Simulation summary

Formula & Case & Method & Remark & Log10 of the uptake rate on W(110) over that on Si3N4 (250 °C) & Log10 of the uptake rate on W(110) over that on Si3N4 (400 °C) & Log10 of the uptake rate on W(110) over that on Si3N4 (550 °C) \\
\hline
uncovered W(110) vs. NH2/NH-terminated amorphous Si3N4 (4.3 and 4.3 per nm² respectively) & initial uptake of WOCl4 with no inhibitor, precursor at 10 Pa & transition-state theory on rev-vdW-DF2//r2SCAN+rVV10 (no better than guessing on published processes) & this method missed its lab check on sticking probabilities; first steps on ideal surfaces, not a film's selectivity; one patch of a glass that a learned potential made; the slab has a lower form; this approach missed its lab check on selectivity; uptake on W(110) may be too high & 0.0 & 0.1 & 0.3 \\